crystal & space group & method & excess enthalpy over a mechanical mixture of Pm Cd$_4$Se$_3$Te and Pm Cd$_4$S$_3$Te [meV per atom] & largest normal-mode wavenumber at the simulation cell's Brillouin-zone center [1/cm] \\
\hline
monoclinic Cd$_4$Se$_2$STe & Pm & LDA & 5.234 & 266.9 \\